First-principles data

crystal & space group & case & theory & remark & ΔE_rel at q = -1, initial geometry q = -2 [eV] & Huang–Rhys S of the final charge state -1 after a vertical transition at the geometry of charge state -2 & effective mode energy in charge state -1, one-dimensional -1/-2 configuration coordinate [meV] & ΔE_rel at q = -2, initial geometry q = -1 [eV] & Huang–Rhys S of the final charge state -2 after a vertical transition at the geometry of charge state -1 & effective mode energy in charge state -2, one-dimensional -1/-2 configuration coordinate [meV] \\
\hline
C & #227 & W(C) center, net magnetization 1 μB (q = -1), 0 μB (q = -2), metastable geometry for q = -1 & HISS & such values missed their lab check & 0.39 & 11 & 35 & 0.44 & 13 & 35 \\
β-SiC & - & Au(Si) center, total magnetic moment 2 μB for q = -1 and 1 μB for q = -2 & HISS & the spin is unsure; such values missed their lab check & 0.28 & 5.5 & 41 & 0.28 & 5.4 & 42 \\